Simulation summary

DFT-r2SCAN run on Y4Hf3ZrSb4 (C2/m, monoclinic) finished: cell volume per atom = 25.1 A^3/atom
DFT-HSE06 run on LaRu2GeP (I4mm), on the lattice of SrRu2GeP finished: theoretical bandgap = 0.00 eV
DFT-PBEsol run on SrPbS2O8 (P-3m1, trigonal) (remark: doubtful) finished: effective mass of electrons = 1.70 m_0
DFT-r2SCAN run on Sn3SiO8 (Immm, orthorhombic) finished: cell volume per atom = 11.0 A^3/atom